Pt10SiGe (P-1, #2) | HSE12s (remark: doubtful: the cell and its end members may not have kept one structure) | energy of mixing ΔE_mix (reference states: Pt5Ge and Pt5Si, both in space group C2/m): 2.157 meV/atom